DFT results

DFT-r2SCAN run on NaI3O8 (P-4) finished: elastic constant C11 = 37.3 GPa, elastic constant C12 = 9.3 GPa, elastic constant C13 = 9.8 GPa, elastic constant C33 = 35.5 GPa, elastic constant C44 = 8.1 GPa, elastic constant C66 = 17.4 GPa
DFT-r2SCAN run on wurtz-stannite Ag2CdGeS4 finished: elastic constant C44 = 12.9 GPa, elastic constant C55 = 14.4 GPa, elastic constant C66 = 13.3 GPa